Simulation summary

When a S_N-Cd_Ga pair in alpha-GaN (charge state 0) is calculated with r2SCAN, the Q_N (Bader, single atom at r = 4.0 Å from the defect centre) is -1.61 e, the ⟨q_Bader⟩ over 2 Ga atoms at 4.0 Å from the defect centre is 1.61 e and the ⟨q_Bader⟩ over 2 N atoms at 4.2 Å from the defect centre is -1.61 e.